Computed values

crystal; symmetry; system; functional; result
SbNbS4; P-6m2; -; GGA-PBE; electronic density of states near the Fermi level (within about 0.2 eV) 0.645 states/eV per atom
Heusler Ni2MnSn; -; -; DFT-LDA; "electronic density of states near the Fermi level (within about 0.2 eV) 0.704 states/eV per atom; avg. Fermi velocity v_F 4.062 10⁵ m/s; spin polarization P close to the Fermi level -29.87 %; largest atomic spin magnetic moment 3.295 μ_B"
ordered NbS1.5Se0.5; -; 2D form, +1.2% biaxial strain in its plane; r2SCAN meta-GGA; "electronic density of states near the Fermi level (within about 0.2 eV) 0.736 states/eV per atom; energy difference ΔE with respect to the unstrained lattice 4.123 meV/atom; average in-plane stress σ_2D (+ tensile, − compressive) 1.664 N/m"
titanium vanadium carbide TiVC2; R-3m; -; vdW-DF; "electronic density of states near the Fermi level (within about 0.2 eV) 0.426 states/eV per atom; avg. Fermi velocity v_F 4.018 10⁵ m/s"
Pt3Al; Pm-3m; -; r2SCAN meta-GGA; "electronic density of states near the Fermi level (within about 0.2 eV) 0.635 states/eV per atom; avg. Fermi velocity v_F 4.049 10⁵ m/s"
Mg2YCAs; P4mm; on the lattice of Mg2YCP; GGA-PBEsol; electronic density of states near the Fermi level (within about 0.2 eV) 0.096 states/eV per atom
In2BP2As; P-3m1; -; DFT-LDA; electronic density of states near the Fermi level (within about 0.2 eV) 0.418 states/eV per atom
CoNi3Al4 intermetallic; R-3m; -1.5% biaxial strain in the (0001) plane; GGA-PBE; "electronic density of states near the Fermi level (within about 0.2 eV) 0.469 states/eV per atom; energy difference ΔE with respect to the unstrained lattice 6.312 meV/atom; ⟨σ_∥⟩ (tension positive) -5.971 GPa"